Calculated properties

diamond cubic Si in Fd-3m, (110) surface, 5.8 Å film, hydrogen-capped; revTPSS; ionization energy 4.94 eV
Hf2 S5 Se1 Zr1, Hf_Zr[0] center in a sheet, 36 atoms/cell; PBEsol; ionization energy 6.15 eV
columbite TiO2(010) slab, 5.6-Å-thick slab; PBE; ionization energy 7.32 eV [measured: TiO2 (phase not stated): ionisation energy 7.3 eV]
ordered Sn0.5Ge0.5Se in Pmc2_1, #26, two-dimensional (2D) nanosheet, 3-layer-thick film; rev-vdW-DF2 (remark: doubtful); ionization energy 4.93 eV
As3 Ga2 In1(010) slab in Imm2, #44, 18.7-Å-thick slab; WC; ionization energy 4.84 eV
As2 Ge1 Pb1 in Cm, #8, two-dimensional (2D) nanosheet, 2-layer-thick film; LDA; ionization energy 4.82 eV
Ge3 N4, (0001) thin film, thickness ≈ 8 Å, Sb substituted for the outermost N; PBEsol; ionization energy 5.17 eV
B1 Li1 Se2(11-20) slab in P3m1, #156, 7.0-Å-thick slab; PBE+D3(BJ); ionization energy 4.75 eV
Cd1 Pb1 S2(100) slab in Pmn2_1, #31, 7.7-Å-thick slab; LDA; ionization energy 5.48 eV
ordered Hf0.75Ti0.25O2(001) slab in Immm, #71, 10.0-Å-thick slab; PBEsol; ionization energy 7.06 eV
ordered Sn0.8Ge0.2S0.6Te0.4(010) slab in R3m, #160, 4.2-Å-thick slab; LDA; ionization energy 5.01 eV
ordered Ge0.5Si0.5O2(100) slab in Cmmm, #65, 6.1-Å-thick slab; r2SCAN; ionization energy 8.58 eV
TlBi in F-43m, (110) surface, 4.8 Å film; PBEsol; ionization energy 4.26 eV
NaSnS2 in R-3m, (11-20) surface, 7.7 Å film; PBE; ionization energy 4.87 eV
GeO2, (001) film, about 7 Å thick, with Hf for the outermost Ge; SCAN; ionization energy 4.11 eV
ordered In0.5Ga0.5Se in P6_3mc, #186, two-dimensional (2D) nanosheet, 3-layer-thick film; PBE+D3(BJ) (remark: doubtful); ionization energy 5.68 eV
ordered Sc0.75In0.25N(010) slab in C2/m, #12, 8.0-Å-thick slab; PBEsol; ionization energy 3.81 eV
Pb1 Se1 Sn1 Te1(11-20) slab in R3m, #160, 8.8-Å-thick slab; LDA; ionization energy 4.86 eV
InGaAl2N4 in Cm, (010) surface, 8.1 Å film; PBE; ionization energy 5.45 eV
ordered Hf0.5Zr0.5O2(010) slab in Pmmn, #59, 7.1-Å-thick slab; HSE06@PBE; ionization energy 7.02 eV
ferroelectric LiNbO3(11-20) slab, 10.1-Å-thick slab; PBE; ionization energy 7.11 eV
WSeTe, neutral Te vacancy in a sheet, 36-atom cell; PBEsol (remark: doubtful); ionization energy 5.32 eV
Zn2SSe in R3m, (11-20) surface, 7.8 Å film; HSE06@PBE; ionization energy 6.61 eV
Si2 Sn1(11-20) slab in P3m1, #156, 4.1 Å film with H-terminated surfaces; PBEsol; ionization energy 5.01 eV